Calculated properties

Calculations on the reaction Ru(dmpd)* → Ru* + dmpd* on Ru(0001) (dmpd: 2,4-dimethylpentadienyl) with optB88-vdW//rev-vdW-DF2 (remark: this method puts whole depositions too far uphill) yield a reaction energy (each species adsorbed separately) of -0.20 eV. With CCSD(T)//ωB97X-D3(BJ), we obtain for dissociative electron attachment to gas-phase Co(OAc) giving Co⁻ + OAc (remark: not checked against measurements; spin-contaminated) a thermochemical threshold energy at 0 K of 2.96 eV.